{"compound": "Ti2ZnN MAX phase", "system": "Ir_Zn center, 1 of 8 replaced", "method": "r2SCAN", "lattice parameter a [Å]": 2.989, "unit-cell edge length c [Å]": 13.32, "mean dopant–neighbour distance over the 12 closest atoms [Å]": 2.863, "lattice volume change on a per-atom basis [%]": -0.933}
{"compound": "Ti2Nb2CN3", "space_group": "P4mm", "method": "r²SCAN+rVV10", "volume per atom [Å³ per atom]": 10.2}
{"compound": "Ta2NbW5", "space_group": "Pmm2", "system": "W_Ta[0] center (12-fold site), 32-atom cell, μi = μi(pure element)", "method": "PBEsol", "E_form [eV]": -0.16}
{"compound": "K2IrO4(001)", "space_group": "C2/m", "system": "5.8 Å thin film", "method": "r2SCAN", "largest local spin magnetic moment μ_spin [μ_B]": 0.399}